Simulation summary

Sb2SSeI2 (Pmn21), strained +1.8% in shear between [100] and [001] | PBE+D3(BJ) | energy relative to the unstrained structure: 0.677 meV/atom | shearing stress (τ): 0.401 GPa
VCoSi (Pnma), -1.5% biaxial strain in the (001) plane | DFT (PBEsol) | energy relative to the unstrained structure: 6.740 meV/atom | average of the two in-plane principal stresses (tension taken as positive): -6.312 GPa